Relaxed structures from a DFT study of SiHMe3 adsorbed on Ge(100)-(2×1), with one OH and one H on each dimer, and every OH on the same side of the row

They can include metastable forms and reference structures, such as a clean host or a free molecule. Learned potentials proposed many of the starting structures, and made any amorphous part.

A slab (C3Ge56H34O4Si), relaxed in r2SCAN+rVV10 with the first 32 atoms held:
98
Lattice="11.3135 0 0 0 11.3135 0 0 0 32" pbc="T T F"
H 3.679 0.85 5.012
H 9.329 0.845 5
H 4.81 1.982 5.005
H 10.466 1.981 5.005
H 0.845 3.673 5
H 6.507 3.678 5.011
H 1.98 4.81 5.005
H 7.639 4.811 5.005
H 3.673 6.502 5
H 9.335 6.507 5.012
H 4.809 7.638 5.005
H 10.467 7.639 5.005
H 0.85 9.335 5.012
H 6.502 9.33 5
H 1.982 10.467 5.005
H 7.637 10.466 5.005
Ge 2.828 0 5.94
Ge 8.485 0 5.94
Ge 0 2.828 5.94
Ge 5.657 2.828 5.94
Ge 2.828 5.657 5.94
Ge 8.485 5.657 5.94
Ge 0 8.485 5.94
Ge 5.657 8.485 5.94
Ge 1.414 1.414 7.354
Ge 7.071 1.414 7.354
Ge 4.243 4.243 7.354
Ge 9.899 4.243 7.354
Ge 1.414 7.071 7.354
Ge 7.071 7.071 7.354
Ge 4.243 9.899 7.354
Ge 9.899 9.899 7.354
Ge 11.295 0.022 8.76
Ge 2.806 2.846 8.76
Ge 8.511 2.818 8.759
Ge 0.009 5.632 8.761
Ge 5.638 5.682 8.761
Ge 2.858 8.473 8.759
Ge 8.46 8.504 8.762
Ge 5.67 11.283 8.759
Ge 4.231 1.398 10.09
Ge 7.088 4.265 10.093
Ge 9.88 7.059 10.098
Ge 1.433 9.915 10.089
Ge 9.902 1.42 10.244
Ge 1.404 4.236 10.244
Ge 4.255 7.085 10.252
Ge 7.055 9.884 10.254
Ge 5.693 2.798 11.406
Ge 0.034 8.458 11.41
Ge 2.82 0.013 11.506
Ge 8.46 5.683 11.519
Ge 11.308 2.829 11.719
Ge 2.828 5.662 11.669
Ge 8.477 11.311 11.672
Ge 5.656 8.482 11.756
Ge 4.341 4.163 12.888
Ge 9.992 9.817 12.897
Ge 7.009 1.479 12.996
Ge 9.82 4.313 13.021
Ge 1.356 7.138 12.993
Ge 1.461 1.358 13.076
Ge 7.123 7.014 13.139
Ge 4.16 9.975 13.053
Ge 3.413 2.348 14.208
Ge 9.117 7.99 14.239
Ge 0.485 10.747 14.246
Ge 5.147 0.538 14.271
Ge 7.975 3.321 14.278
Ge 6.152 5.045 14.268
Ge 10.827 6.158 14.261
Ge 2.283 8.997 14.28
H 5.518 0.256 15.735
H 8.328 2.935 15.722
H 11.2 5.822 15.715
H 2.586 8.607 15.733
O 3.22 3.121 15.838
H 6.3 9.074 15.755
O 5.517 5.295 15.932
H 5.136 7.731 15.861
O 9.037 8.762 15.873
O 11.236 11.133 15.905
H 4.787 4.672 16.081
H 10.553 10.492 16.155
C 5.602 8.549 16.412
H 2.816 2.537 16.488
H 8.731 8.136 16.547
H 4.821 9.257 16.701
H 7.627 7.031 17.471
Si 6.486 7.903 17.924
H 7.882 9.932 18.238
H 4.973 6.03 18.448
C 7.224 9.335 18.875
C 5.36 6.885 19.004
H 6.434 9.995 19.244
H 4.512 7.484 19.345
H 7.803 8.998 19.736
H 5.881 6.511 19.887

A slab (C3Ge56H34O4Si), relaxed in r2SCAN+rVV10 with the first 32 atoms held:
98
Lattice="11.3135 0 0 0 11.3135 0 0 0 32" pbc="T T F"
H 3.679 0.85 5.012
H 9.329 0.845 5
H 4.81 1.982 5.005
H 10.466 1.981 5.005
H 0.845 3.673 5
H 6.507 3.678 5.011
H 1.98 4.81 5.005
H 7.639 4.811 5.005
H 3.673 6.502 5
H 9.335 6.507 5.012
H 4.809 7.638 5.005
H 10.467 7.639 5.005
H 0.85 9.335 5.012
H 6.502 9.33 5
H 1.982 10.467 5.005
H 7.637 10.466 5.005
Ge 2.828 0 5.94
Ge 8.485 0 5.94
Ge 0 2.828 5.94
Ge 5.657 2.828 5.94
Ge 2.828 5.657 5.94
Ge 8.485 5.657 5.94
Ge 0 8.485 5.94
Ge 5.657 8.485 5.94
Ge 1.414 1.414 7.354
Ge 7.071 1.414 7.354
Ge 4.243 4.243 7.354
Ge 9.899 4.243 7.354
Ge 1.414 7.071 7.354
Ge 7.071 7.071 7.354
Ge 4.243 9.899 7.354
Ge 9.899 9.899 7.354
Ge 11.294 0.024 8.761
Ge 2.805 2.849 8.76
Ge 8.512 2.815 8.759
Ge 0.011 5.633 8.762
Ge 5.638 5.68 8.761
Ge 2.855 8.472 8.759
Ge 8.463 8.504 8.762
Ge 5.672 11.285 8.759
Ge 4.233 1.403 10.087
Ge 7.087 4.258 10.092
Ge 9.886 7.062 10.1
Ge 1.427 9.913 10.091
Ge 9.904 1.422 10.25
Ge 1.403 4.237 10.249
Ge 4.249 7.079 10.249
Ge 7.063 9.889 10.252
Ge 5.69 2.798 11.415
Ge 0.032 8.462 11.427
Ge 2.818 0.015 11.493
Ge 8.468 5.673 11.507
Ge 8.483 -0.001 11.682
Ge 11.307 2.833 11.729
Ge 2.824 5.66 11.679
Ge 5.656 8.482 11.733
Ge 4.338 4.159 12.904
Ge 9.992 9.819 12.924
Ge 7.011 1.481 13.001
Ge 9.819 4.322 13.036
Ge 1.353 7.136 13.007
Ge 4.163 9.975 13.026
Ge 1.471 1.356 13.073
Ge 7.124 7.009 13.098
Ge 3.421 2.332 14.221
Ge 9.076 7.99 14.242
Ge 5.157 0.515 14.269
Ge 7.964 3.331 14.284
Ge 6.147 5.073 14.264
Ge 10.815 6.175 14.283
Ge 2.309 8.993 14.28
Ge 0.506 10.747 14.255
H 5.522 0.176 15.724
H 8.327 2.922 15.718
H 11.209 5.828 15.726
H 2.667 8.618 15.727
O 3.209 3.094 15.854
O 5.506 5.415 15.911
O 8.846 8.763 15.859
O 11.282 11.17 15.917
H 4.756 4.824 16.081
H 10.565 10.578 16.183
H 8.38 5.845 16.397
H 2.792 2.504 16.49
H 8.363 8.183 16.459
H 6.112 7.118 17.792
H 6.62 3.922 17.904
Si 8.216 5.812 17.89
H 8.269 3.345 18.178
H 10.314 7.079 18.289
H 7.448 8.178 18.287
C 7.561 4.144 18.409
H 10.612 5.342 18.364
C 7.027 7.173 18.383
C 9.903 6.128 18.634
H 6.756 7.054 19.436
H 7.383 4.13 19.487
H 9.847 6.164 19.725

A slab (C3Ge56H34O4Si), relaxed in r2SCAN+rVV10 with the first 32 atoms held:
98
Lattice="11.3135 0 0 0 11.3135 0 0 0 32" pbc="T T F"
H 3.679 0.85 5.012
H 9.329 0.845 5
H 4.81 1.982 5.005
H 10.466 1.981 5.005
H 0.845 3.673 5
H 6.507 3.678 5.011
H 1.98 4.81 5.005
H 7.639 4.811 5.005
H 3.673 6.502 5
H 9.335 6.507 5.012
H 4.809 7.638 5.005
H 10.467 7.639 5.005
H 0.85 9.335 5.012
H 6.502 9.33 5
H 1.982 10.467 5.005
H 7.637 10.466 5.005
Ge 2.828 0 5.94
Ge 8.485 0 5.94
Ge 0 2.828 5.94
Ge 5.657 2.828 5.94
Ge 2.828 5.657 5.94
Ge 8.485 5.657 5.94
Ge 0 8.485 5.94
Ge 5.657 8.485 5.94
Ge 1.414 1.414 7.354
Ge 7.071 1.414 7.354
Ge 4.243 4.243 7.354
Ge 9.899 4.243 7.354
Ge 1.414 7.071 7.354
Ge 7.071 7.071 7.354
Ge 4.243 9.899 7.354
Ge 9.899 9.899 7.354
Ge 11.289 0.02 8.76
Ge 8.497 2.805 8.761
Ge 2.811 2.851 8.76
Ge 0.026 5.642 8.76
Ge 5.635 5.675 8.762
Ge 2.844 8.457 8.759
Ge 8.465 8.509 8.759
Ge 5.682 11.299 8.76
Ge 4.257 1.429 10.094
Ge 7.06 4.234 10.1
Ge 9.91 7.085 10.088
Ge 1.404 9.889 10.086
Ge 9.888 1.408 10.248
Ge 1.424 4.249 10.247
Ge 7.074 9.904 10.25
Ge 4.234 7.061 10.251
Ge 8.51 5.642 11.427
Ge 2.854 11.289 11.418
Ge 5.646 2.84 11.506
Ge 11.307 8.496 11.488
Ge 8.478 0 11.726
Ge 0 2.83 11.675
Ge 2.83 5.652 11.733
Ge 5.652 8.483 11.685
Ge 1.505 1.333 12.918
Ge 7.156 6.992 12.94
Ge 6.992 1.482 13.041
Ge 9.843 4.313 12.99
Ge 1.336 7.145 13.025
Ge 4.175 9.966 12.996
Ge 4.304 4.18 13.091
Ge 9.958 9.837 13.062
Ge 6.257 5.145 14.249
Ge 0.581 10.815 14.225
Ge 5.125 0.499 14.282
Ge 3.321 2.258 14.264
Ge 8.001 3.344 14.262
Ge 10.794 6.162 14.276
Ge 8.996 7.922 14.254
Ge 2.323 9.002 14.269
H 5.476 0.065 15.712
H 8.414 3.029 15.706
H 11.15 5.78 15.721
H 2.694 8.662 15.722
O 0.335 0.239 15.86
O 2.711 2.663 15.904
O 6.048 5.846 15.9
O 8.476 8.37 15.916
H 1.994 2.055 16.133
H 7.783 7.764 16.21
H 5.719 2.792 16.42
H 5.789 5.167 16.535
H 11.186 10.963 16.466
H 7.362 0.426 17.3
H 8.36 1.825 17.702
H 4.21 0.612 17.902
Si 5.937 2.395 17.852
C 7.443 1.292 17.962
H 3.547 2.155 18.43
C 4.423 1.509 18.486
H 7.09 4.526 18.467
C 6.216 3.975 18.823
H 5.349 4.64 18.771
H 7.554 0.917 18.983
H 4.57 1.207 19.526
H 6.38 3.747 19.879

A slab (C3Ge56H34O4Si), relaxed in r2SCAN+rVV10 with the first 32 atoms held:
98
Lattice="11.3135 0 0 0 11.3135 0 0 0 32" pbc="T T F"
H 3.679 0.85 5.012
H 9.329 0.845 5
H 4.81 1.982 5.005
H 10.466 1.981 5.005
H 0.845 3.673 5
H 6.507 3.678 5.011
H 1.98 4.81 5.005
H 7.639 4.811 5.005
H 3.673 6.502 5
H 9.335 6.507 5.012
H 4.809 7.638 5.005
H 10.467 7.639 5.005
H 0.85 9.335 5.012
H 6.502 9.33 5
H 1.982 10.467 5.005
H 7.637 10.466 5.005
Ge 2.828 0 5.94
Ge 8.485 0 5.94
Ge 0 2.828 5.94
Ge 5.657 2.828 5.94
Ge 2.828 5.657 5.94
Ge 8.485 5.657 5.94
Ge 0 8.485 5.94
Ge 5.657 8.485 5.94
Ge 1.414 1.414 7.354
Ge 7.071 1.414 7.354
Ge 4.243 4.243 7.354
Ge 9.899 4.243 7.354
Ge 1.414 7.071 7.354
Ge 7.071 7.071 7.354
Ge 4.243 9.899 7.354
Ge 9.899 9.899 7.354
Ge 11.296 0.022 8.76
Ge 2.806 2.846 8.762
Ge 8.511 2.814 8.76
Ge 0.015 5.629 8.76
Ge 5.637 5.682 8.759
Ge 2.854 8.471 8.76
Ge 8.46 8.505 8.76
Ge 5.668 11.29 8.761
Ge 4.231 1.405 10.1
Ge 7.082 4.258 10.088
Ge 9.889 7.061 10.087
Ge 1.429 9.914 10.094
Ge 9.909 1.421 10.247
Ge 4.245 7.076 10.249
Ge 7.06 9.893 10.249
Ge 1.406 4.232 10.251
Ge 5.682 2.813 11.425
Ge 0.027 8.46 11.418
Ge 2.817 0.012 11.507
Ge 8.477 5.669 11.49
Ge 8.485 0.002 11.675
Ge 0.002 2.824 11.733
Ge 2.824 5.655 11.684
Ge 5.65 8.486 11.727
Ge 4.329 4.163 12.937
Ge 9.991 9.819 12.916
Ge 7.015 1.485 12.989
Ge 9.821 4.317 13.025
Ge 1.348 7.138 12.997
Ge 4.164 9.968 13.041
Ge 1.476 1.352 13.093
Ge 7.129 7.009 13.065
Ge 3.431 2.319 14.248
Ge 9.067 7.987 14.225
Ge 5.173 0.516 14.262
Ge 7.965 3.334 14.276
Ge 6.166 5.093 14.255
Ge 10.808 6.174 14.269
Ge 2.297 8.985 14.283
Ge 0.493 10.743 14.264
H 5.587 0.201 15.706
H 8.321 2.951 15.721
H 11.179 5.834 15.722
H 2.646 8.553 15.715
O 3.227 3.026 15.897
O 5.64 5.532 15.916
O 8.827 8.729 15.86
O 11.196 11.143 15.905
H 10.477 10.535 16.132
H 4.944 4.924 16.203
H 2.894 11.283 16.421
H 2.973 2.349 16.537
H 8.372 8.139 16.471
H 4.524 8.909 17.316
H 5.534 10.304 17.701
H 1.377 9.128 17.927
Si 3.117 10.896 17.856
C 4.614 9.781 17.968
H 4.289 1.712 18.431
H 0.726 10.681 18.441
C 1.598 10.029 18.502
C 3.423 1.165 18.812
H 2.558 1.833 18.785
H 4.725 9.415 18.993
H 1.743 9.736 19.545
H 3.619 0.939 19.864

A slab (C3Ge56H34O4Si), relaxed in r2SCAN+rVV10 with the first 32 atoms held:
98
Lattice="11.3135 0 0 0 11.3135 0 0 0 32" pbc="T T F"
H 3.679 0.85 5.012
H 9.329 0.845 5
H 4.81 1.982 5.005
H 10.466 1.981 5.005
H 0.845 3.673 5
H 6.507 3.678 5.011
H 1.98 4.81 5.005
H 7.639 4.811 5.005
H 3.673 6.502 5
H 9.335 6.507 5.012
H 4.809 7.638 5.005
H 10.467 7.639 5.005
H 0.85 9.335 5.012
H 6.502 9.33 5
H 1.982 10.467 5.005
H 7.637 10.466 5.005
Ge 2.828 0 5.94
Ge 8.485 0 5.94
Ge 0 2.828 5.94
Ge 5.657 2.828 5.94
Ge 2.828 5.657 5.94
Ge 8.485 5.657 5.94
Ge 0 8.485 5.94
Ge 5.657 8.485 5.94
Ge 1.414 1.414 7.354
Ge 7.071 1.414 7.354
Ge 4.243 4.243 7.354
Ge 9.899 4.243 7.354
Ge 1.414 7.071 7.354
Ge 7.071 7.071 7.354
Ge 4.243 9.899 7.354
Ge 9.899 9.899 7.354
Ge 11.291 0.022 8.761
Ge 8.499 2.812 8.759
Ge 2.806 2.852 8.759
Ge 0.022 5.639 8.761
Ge 5.636 5.677 8.763
Ge 2.85 8.461 8.759
Ge 8.466 8.506 8.76
Ge 5.68 11.29 8.759
Ge 4.248 1.418 10.082
Ge 7.069 4.245 10.1
Ge 9.902 7.074 10.093
Ge 1.414 9.895 10.086
Ge 9.893 1.418 10.244
Ge 1.419 4.249 10.252
Ge 4.24 7.067 10.254
Ge 7.07 9.894 10.252
Ge 2.838 11.31 11.437
Ge 5.652 2.824 11.464
Ge 8.489 5.661 11.462
Ge 0.007 8.483 11.463
Ge 8.482 0.002 11.7
Ge 11.303 2.841 11.694
Ge 2.835 5.654 11.723
Ge 5.661 8.472 11.711
Ge 1.489 1.35 12.963
Ge 6.998 1.487 13.008
Ge 4.332 4.171 13.028
Ge 9.827 4.326 13.014
Ge 7.138 6.978 13.021
Ge 1.338 7.139 13.023
Ge 9.958 9.822 13.001
Ge 4.174 9.976 12.996
Ge 3.346 2.292 14.249
Ge 2.3 9.023 14.248
Ge 0.534 10.805 14.214
Ge 5.135 0.522 14.267
Ge 7.971 3.344 14.267
Ge 6.208 5.106 14.283
Ge 10.795 6.179 14.293
Ge 9.013 7.949 14.27
H 5.497 0.135 15.715
H 8.347 2.964 15.708
H 5.851 5.456 15.73
H 11.168 5.804 15.735
H 2.667 8.711 15.71
H 5.26 8.947 15.688
O 0.203 0.106 15.878
O 2.872 2.776 15.912
O 8.616 8.45 15.938
H 7.645 8.458 16.046
H 2.178 2.196 16.247
O 5.803 8.326 16.184
H 10.912 10.84 16.354
H 4.098 5.86 17.217
H 2.967 7.208 17.33
C 3.873 6.779 17.763
Si 5.299 7.978 17.751
H 7.11 6.322 18.002
H 3.956 10.042 18.043
C 6.798 7.221 18.541
H 7.644 7.91 18.544
C 4.794 9.576 18.568
H 5.619 10.292 18.583
H 3.639 6.498 18.794
H 6.588 6.932 19.573
H 4.477 9.408 19.6

A slab (C3Ge56H34O4Si), relaxed in r2SCAN+rVV10 with the first 32 atoms held:
98
Lattice="11.3135 0 0 0 11.3135 0 0 0 32" pbc="T T F"
H 3.679 0.85 5.012
H 9.329 0.845 5
H 4.81 1.982 5.005
H 10.466 1.981 5.005
H 0.845 3.673 5
H 6.507 3.678 5.011
H 1.98 4.81 5.005
H 7.639 4.811 5.005
H 3.673 6.502 5
H 9.335 6.507 5.012
H 4.809 7.638 5.005
H 10.467 7.639 5.005
H 0.85 9.335 5.012
H 6.502 9.33 5
H 1.982 10.467 5.005
H 7.637 10.466 5.005
Ge 2.828 0 5.94
Ge 8.485 0 5.94
Ge 0 2.828 5.94
Ge 5.657 2.828 5.94
Ge 2.828 5.657 5.94
Ge 8.485 5.657 5.94
Ge 0 8.485 5.94
Ge 5.657 8.485 5.94
Ge 1.414 1.414 7.354
Ge 7.071 1.414 7.354
Ge 4.243 4.243 7.354
Ge 9.899 4.243 7.354
Ge 1.414 7.071 7.354
Ge 7.071 7.071 7.354
Ge 4.243 9.899 7.354
Ge 9.899 9.899 7.354
Ge 11.291 0.019 8.76
Ge 8.498 2.813 8.76
Ge 2.806 2.853 8.759
Ge 0.021 5.64 8.763
Ge 5.633 5.678 8.762
Ge 2.85 8.46 8.757
Ge 8.467 8.506 8.762
Ge 5.681 11.29 8.759
Ge 4.25 1.42 10.079
Ge 7.066 4.248 10.098
Ge 9.905 7.078 10.099
Ge 1.412 9.889 10.084
Ge 9.89 1.414 10.242
Ge 1.419 4.25 10.253
Ge 4.238 7.067 10.255
Ge 7.071 9.894 10.253
Ge 2.844 11.3 11.425
Ge 5.651 2.828 11.464
Ge 8.487 5.663 11.46
Ge 0.021 8.473 11.476
Ge 8.48 0.004 11.707
Ge 11.299 2.837 11.687
Ge 2.83 5.657 11.727
Ge 5.658 8.475 11.709
Ge 1.485 1.335 12.942
Ge 6.992 1.49 13.012
Ge 4.328 4.178 13.026
Ge 9.821 4.32 13.004
Ge 7.135 6.984 13.023
Ge 1.349 7.132 13.05
Ge 9.975 9.833 13.002
Ge 4.171 9.972 12.992
Ge 3.353 2.27 14.206
Ge 9.038 7.954 14.243
Ge 0.562 10.793 14.226
Ge 5.138 0.505 14.269
Ge 7.966 3.349 14.268
Ge 6.197 5.11 14.287
Ge 10.795 6.157 14.284
Ge 2.327 9.007 14.265
H 5.483 0.142 15.722
H 8.35 2.973 15.709
H 5.83 5.485 15.729
H 11.106 5.768 15.732
H 2.725 8.706 15.713
O 0.239 0.138 15.876
O 2.825 2.767 15.875
O 8.701 8.593 15.898
H 2.648 4.553 15.994
O 2.642 5.526 16.073
H 2.124 2.187 16.197
H 10.975 10.868 16.382
H 8.276 7.937 16.46
H 4.43 7.777 17.119
H 1.134 7.967 17.215
Si 2.698 6.069 17.636
H 5.146 6.359 17.886
C 4.281 7.027 17.899
H 0.299 6.613 17.972
C 1.232 7.181 17.967
H 3.461 3.915 18.597
H 1.704 4.054 18.685
C 2.64 4.608 18.797
H 4.275 7.545 18.862
H 1.329 7.668 18.941
H 2.713 4.925 19.84
